- IGZO (InGaZnO₄) (P2/m), defect pair of an interstitial H atom and an In monovacancy, row-ordered Ga/Zn, charge state -1, S = 1/2, at the In site coordinated by 6 O (average distance 2.19 Å), approximately Cs symmetry: DD-PBE0 on HSE06 geometries combined contribution of all gallium atoms to the net spin magnetisation 0.00 electrons, combined contribution of all hydrogen atoms to the net spin magnetisation 0.00 electrons, combined contribution of all indium atoms to the net spin magnetisation -0.01 electrons, combined contribution of all oxygen atoms to the net spin magnetisation 1.00 electrons, combined contribution of all zinc atoms to the net spin magnetisation 0.01 electrons
- wurtzite GaN (P63mc), Ga on N's site, charge +3, spin 1/2, about Cs symmetry: PBEsol on HSE06 geometries (remark: this charge is never the stable one) combined contribution of all gallium atoms to the net spin magnetisation 0.62 electrons, combined contribution of all nitrogen atoms to the net spin magnetisation 0.38 electrons